Computed values

At the MACE-MPA-0 (machine-learned potential) level, a 2D sheet of TaMoSeS3 shows an energy of mixing from TaMoSe4 and TaMoS4 as such sheets of -7.502 meV/atom.